First-principles data

Within r2SCAN meta-GGA, the intermetallic ScNiCu (130) surface [Cmcm] (without spin polarization) is found to have a surface energy σ of 1.51 J/m². Within an optimally tuned hybrid with spin-orbit coupling, ordered CuGaTe0.5S1.5 [C2] is found to have a computed energy band gap of 1.91 eV. A (111) slab of MnPd3Ge2 (manganese palladium germanide) [Pnma] was studied in r2SCAN meta-GGA, where its E_vac − E_F equals 4.43 eV. Within r2SCAN meta-GGA, Ba6HfO8 [Fm-3m] is found to have a hole polaron level above the VBM of 1.57 eV and a hole self-trapping energy of 0.533 eV. Eu7Er8VTe16 [R-3m] was studied in r²SCAN+rVV10, where its density equals 7.79 g/cc, its E_hull (compound itself excluded from the hull) equals 72 meV/atom and its D(E_F) equals 0.54 per eV per atom. Within HSE06 hybrid DFT, BiAl(BO3)2 [R-3] is found to have a computed energy band gap of 5.59 eV. Li3Zn2SbO6 [C2/m] was studied in the Bethe-Salpeter equation (on r²SCAN's bands), where its S_1 exciton binding energy (BSE) equals 0.491 eV, its energy of the first bright exciton relative to the lowest singlet exciton equals 281 meV, its energy spacing from the lowest singlet exciton (S_1) to the first nondark one equals 281 meV, its total oscillator strength per unit volume of the lowest-energy bright exciton equals 0.19 per nm³, its oscillator strength of the first bright exciton along its strongest polarization direction equals 0.6 per nm³ and its exciton singlet–triplet splitting equals 109.1 meV. Within r2SCAN meta-GGA, Ir2GaGe2 (iridium gallium germanide) [P-3m1] is found to have a volume of 16.0 Å3/atom.